Computed values

r2SCAN gives Li2GeWO6 (space group R3) a conduction-band effective mass of 1.10 m₀.
r2SCAN gives Sc4Hf3ZrN8 (space group R-3m, #166) an intraband plasma frequency of 6.32 eV, an RMS Fermi velocity of 8.86 ×10⁵ m/s, an electrical resistivity times electron MFP of 11.3 ×10⁻¹⁶ Ω m², a plasma frequency along the direction where it is lowest of 6.21 eV, a highest plasma frequency ωp in any direction of 6.38 eV and a ρλ product along the best axis of 11.2 ×10⁻¹⁶ Ω m².